Simulation summary

Within an independent-particle absorption spectrum with spin-orbit coupling (PBE, with HSE06's shift), LiCu2I3 [Imm2] (gap: HSE06, wavelength: 589, thickness: 500) is found to have a V_d (with SOC) of 17.6.